First-principles data

When a neutral missing Te atom (next to 3 Pb and 3 Sn) in MgPb3Sn2Te6 (P-1) (supercell size: 36 atoms) is calculated with DFT-r2SCAN, the average outward displacement of the defect's nearest neighbors is -0.176 Å and the maximum atomic displacement in the host lattice is 0.728 Å.
We ran SevenNet-l3i5 (machine-learned potential) on Zr2Nb3TaGe4 (Pm) and found that its formation energy per atom is -0.6 eV atom⁻¹.
We ran r2SCAN+SOC on a neutral missing Pt atom (site 2 of 6) in Pt3Ag2 (P1) (supercell size: 30 atoms) and found that its DOS within ~0.4 eV of E_F is 0.768 states/eV per atom.
We ran DFT (LDA) on Mg9GaSn2 (P4/mmm) and found that its DOS within ~0.4 eV of E_F is 0.386 states/eV per atom.
We ran DFT-r2SCAN on Ti2Pd3 (C2/m) and found that its lattice parameter a is 4.689 Å, its cell parameter along the b axis is 14.29 Å and its c is 4.600 Å.
We ran r2SCAN+SOC on double perovskite Ba2YSbO6 and found that its calculated largest gap near E_F is 4.729 eV and its calculated energy gap between occupied and unoccupied states is 4.729 eV.
We ran DFT-r2SCAN on Zr2PdGe2 (C2/m) and found that its lattice parameter a is 10.39 Å, its cell parameter along the b axis is 4.028 Å and its c is 9.700 Å.
When the BaTa2O6 (11-20) surface (P-31m) (thickness t = 10.7 Å) is calculated with DFT-r2SCAN, the ionization potential is 7.4 eV.
When substitutional Li on the Pd site (site 3 of 7) in Pd13Cu3 (Amm2) (site fraction 1/26) is calculated with PET-OMat-S (machine-learned potential), the ΔE_sub is -1.0 eV.
When the Y5PdTe4 (110) surface (I4/m) (thickness t = 13.4 Å) is calculated with DFT-HSE06, the calculated band gap is 0.0 eV.
When the LuScO3 (001) surface (Pnma) (thickness t = 10.6 Å) is calculated with DFT-HSE06, the electron affinity is 1.8 eV.
When BaSr4Ca (P4/mmm) is calculated with PET-MAD-S 1.6 (machine-learned potential), the formation energy per atom is 0.0 eV atom⁻¹.
When the Fe2PtNi4 (010) surface (Cm) (thickness t = 6.4 Å) is calculated with DFT-HSE06, the calculated band gap is 0.0 eV.
When the (0001) surface of Co2GaGe2 (P-3m1) (9.4 Å film) is calculated with rMS-RPBEl, the workfunction is 4.5 eV.
When CsOsNO3 (Pnma) is calculated with MACE-MPA-0 (machine-learned potential) (remark: doubtful: it relaxed to a cell whose proportions differ from the given one's by over 8%), the formation energy per atom is -1.1 eV atom⁻¹.
We ran DFT-r2SCAN on the NbAu2 (001) surface (I4/mmm) (thickness t = 18.1 Å) and found that its calculated band gap is 0.0 eV.
We ran DFT-PBEsol on substitutional C on the N site (site 3 of 3) in Ga2NAs (Pm) (site fraction 1/6) and found that its DOS within ~0.4 eV of E_F is 0.104 states/eV per atom.
We ran DFT-PBEsol on Pt6CuNi3Al6 (I4mm) and found that its cell volume per atom is 14 A^3/atom.
We ran DFT-PBEsol on CsKRb2Ca4As4 (I4mm) and found that its formation energy per atom is -0.9 eV atom⁻¹.
When substitutional Ga on the Bi site in monoclinic Ba2BiTaO6 (site fraction 1/4) is calculated with DFT-HSE06 (remark: doubtful: the cells may differ in a second way, such as a distortion that only some of them made, so their differences needn't come from the stated change), the mean dopant–neighbour distance over the 6 closest atoms is 2.169 Å and the ΔV_atom/V_atom is -1.310 %.
We ran EV93 on substitutional Al on the Hg site (site 2 of 2) in HgZn3Se4 (Cm) (x_Al = 25%) and found that its calculated largest gap near E_F is 1.252 eV and its calculated energy gap between occupied and unoccupied states is 0.000 eV.
When the ScAgSn (10-10) surface (P6_3mc) (thickness t = 3.9 Å) is calculated with DFT-r2SCAN, the workfunction is 4.1 eV.
We ran MACE-MPA-0 (machine-learned potential) on substitutional As on the P site in RbPS3 (Immm) (site fraction 1/8) and found that its ΔE_sub is 1.1 eV.
We ran DFT-r2SCAN on a neutral missing Ti atom (4-fold site) in Ti6GeSi2 (P31m) (supercell size: 54 atoms) and found that its average outward displacement of the defect's nearest neighbors is -0.201 Å and its maximum atomic displacement in the host lattice is 0.361 Å.